First-principles data

- lanthanum copper manganese phosphide (La₂Cu₉Mn₃P₇) (P6̄, #174), As_P center (next to 3 Cu and 6 Mn), 1 out of 14: PBEsol (remark: not the ground state) DOS within ~0.4 eV of E_F 0.432 states/eV per atom, DOS spin polarization near E_F -11.50 %, M_tot per cell 20.49 μB, largest local magnetic moment (spin contribution) 3.113 μB
- Zr5Sb3P (P63/mcm), neutral Sb vacancy, 36-atom cell: r2SCAN DOS within ~0.4 eV of E_F 0.539 states/eV per atom
- Hf₂SnSe₄Te₂ (P3m1, #156): rVV10 DOS within ~0.4 eV of E_F 0.284 states/eV per atom
- intermetallic Ti₃MoRu₂ (P4/mmm, #123), Fe_Ru center, 1 out of 8: r2SCAN DOS within ~0.4 eV of E_F 0.656 states/eV per atom
- tantalum tungsten molybdenum nitride (Ta₂W₃MoN₆) (P3m1, #156): OFR2 DOS within ~0.4 eV of E_F 0.621 states/eV per atom
- Hg₃CdS₂Te₂ (Cm, #8): r2SCAN DOS within ~0.4 eV of E_F 0.078 states/eV per atom
- intermetallic Mg₈Ag₂In (Imm2, #44), Sn_In center, 1 out of 4: r2SCAN+rVV10 DOS within ~0.4 eV of E_F 0.301 states/eV per atom
- intermetallic DyAgCu₄ (F4̄3m, #216), In_Ag center, 1 out of 4: PBEsol+U (remark: doubtful: the cells may be in different spin or electronic states, so their differences needn't come from the stated change) DOS within ~0.4 eV of E_F 0.451 states/eV per atom, DOS spin polarization near E_F -1.06 %, M_tot per cell 20.68 μB, largest local magnetic moment (spin contribution) 4.995 μB